r2SCAN+rVV10 predicts that TlAsO2 (Cc, no. 9) has an energy of formation of -1.17 eV per atom.
DFT (r2SCAN) predicts that Al3Si (Pm-3m, no. 221) has an energy of formation of 0.15 eV per atom.
hybrid DFT (HSE06) predicts that Cd3Nb2O8 (Cmce, no. 64) has an energy of formation of -1.99 eV per atom.
DFT (r2SCAN) predicts that PtSiSb (Pbca, no. 61) has an energy of formation of -0.52 eV per atom.
hybrid DFT (HSE06) gives Ca3Ga2P4 (C2/c) an energy of formation of -0.98 eV per atom.
DFT-PBEsol predicts that AlTi2V2N3 (P63/mmc) has an energy of formation of -1.41 eV per atom.
DFT (r2SCAN) gives perovskite LaPdO3 an energy of formation of -2.15 eV per atom.
r2SCAN+rVV10 gives Cu2Ga2Se3S (C2, no. 5) an energy of formation of -0.59 eV per atom.
hybrid DFT (HSE06) predicts that cubic zirconium vanadate (Pa-3, no. 205) has an energy of formation of -2.80 eV per atom.
DFT (r2SCAN) gives Nb2Pd3Se8 (Pbam, no. 55) an energy of formation of -0.73 eV per atom.
r2SCAN+rVV10 predicts that CaCd2ZnSe4 (I-42m, no. 121) has an energy of formation of -1.04 eV per atom.
r2SCANh predicts that Ag2HgGeSe3S (P1, no. 1) has an energy of formation of -0.30 eV per atom.
r2SCAN+rVV10 predicts that potassium scandium tungstate (P-3m1, no. 164) has an energy of formation of -2.69 eV per atom.
r2SCAN+D4 gives NbOF3 (P212121) an energy of formation of -3.28 eV per atom.
r2SCAN+D4 predicts that Pt2S3 (Cmmm) has an energy of formation of -0.30 eV per atom.
DFT (r2SCAN) predicts that CaPtIn (Pnma, no. 62) has an energy of formation of -0.95 eV per atom.